crystal; space group; system; theory; remark; result
HfLi2N2; P-3m1; -; hybrid DFT (HSE06); -; calculated least direct gap 3.85 eV
AlIrSc; P-62m; -; DFT (r2SCAN); -; energy of formation -1.00 eV/atom
Pt3AgO6; Cmmm; -; DFT (r2SCAN); -; energy of formation -0.58 eV/atom
Fe4ThY; F-43m; -; DFT (r2SCAN); -; "largest atomic moment 2.52 μB; magnetisation 0.85 T; size of the spin polarisation at Fermi level 59 %; lead of parallel spins over the best other order 38 meV per magnetic atom"
MnBaF4; Cmc2_1; -; r2SCAN+U; -; energy of formation -3.58 eV/atom
SbIBr2Cl6; C2; -; hybrid DFT (HSE06); -; calculated band gap 2.66 eV
CrSc2CoO6; R3; -; DFT (PBE); -; volume 10.4 Å³/atom
Mg3Nd; Fm-3m; -; DFT (r2SCAN); -; energy of formation -0.15 eV/atom
Be4CsSbAs2; P4/mmm; -; hybrid DFT (HSE06); -; calculated least direct gap 1.19 eV
Mn2NpGe2; I4/mmm; -; DFT (PBE); -; net moment 0.03 μB/atom
Sr2Mg(BO3)2; C2/m; -; DFT (r2SCAN); -; net moment 0.00 μB/atom
CuK2Sb; Cmcm; -; hybrid DFT (HSE06); -; net moment 0.00 μB/atom
MoCsF4; P4/mmm; -; r2SCAN+U; -; energy of formation -2.91 eV/atom
TeO2F2; R-3c; -; DFT (r2SCAN); -; "density 5.38 g/cm³; energy above competing phases 11 meV/atom; cohesive energy 3.45 eV/atom"
Os3W; P6_3/mmc; no spin; DFT (PBE); -; "density 21.30 g/cm³; cohesive energy 8.46 eV/atom; states at Fermi level 0.83 per eV per atom"
EuGa2Te4; I422; -; DFT (PBE); -; energy of formation -0.71 eV/atom
CoV4Ge3; P-31m; -; DFT (PBEsol); the magnetic order is undecided; net moment 0.00 μB/atom
RhTlF6; R-3; -; DFT (r2SCAN); -; net moment 0.00 μB/atom
AlLiS2; I-42d; gap: HSE06, wavelength: 589, thickness: 500; r2SCAN+rVV10 with independent particles and HSE06's gap; -; electronic permittivity by independent particles 4.14
Cr3Al3P2Te6; R-3m; -; DFT (r2SCAN); -; volume 24.5 Å³/atom
PClF4; Cmcm; -; r2SCAN+D4; -; volume 16.5 Å³/atom
VRuLa2O6; P2_1/c; -; r2SCAN+U; the magnetic order is undecided; "largest atomic moment 1.41 μB; magnetisation 0.00 T; lead of parallel spins over the best other order -68 meV per magnetic atom"
BiAgTe2; R-3m; element: Ag; r2SCAN, harmonic; -; "lowest optical phonon at Γ (negative if imaginary) by r2SCAN 48 cm⁻¹; highest phonon at Γ without the LO shift by r2SCAN 117 cm⁻¹; lowest phonon among the waves that double the cell (negative if imaginary) by r2SCAN -39 cm⁻¹; most imaginary phonon (negative, or 0 if there is none) by r2SCAN -39 cm⁻¹; top of the phonon spectrum by r2SCAN 135 cm⁻¹"
Y3Fe4S8; C2; -; DFT (r2SCAN); -; "largest atomic moment 3.48 μB; magnetisation 0.00 T; lead of parallel spins over the best other order -3 meV per magnetic atom"